Q: What does MACE-MPA-0 (machine-learned potential) give for LuMnRuGe2 (I-4m2)?
A: The modulus of rigidity (Hill average) is 42.87 GPa, the aggregate Young's modulus Y (VRH) is 116.2 GPa, the elastic constant C11 is 160.0 GPa, the elastic constant C12 is 120.3 GPa, the elastic constant C13 is 112.0 GPa and the elastic constant C33 is 207.9 GPa.